Compound, System, Theory, Remark, "ΔE_f per adsorbate at 1.0 nm^-2 vs. H2O(g) and H2(g), mean [eV]", "ΔE_f per adsorbate at 4.1 nm^-2 vs. H2O(g) and H2(g), mean [eV]", "ΔE_f per adsorbate at 6.2 nm^-2 vs. H2O(g) and H2(g), mean [eV]"
an adlayer of OH on Si-terminated TiSi(210) (axes b < c < a), 0.97 nm² cell, RPBE//rev-vdW-DF2, not checked against measurements, -0.65, -0.51, -0.52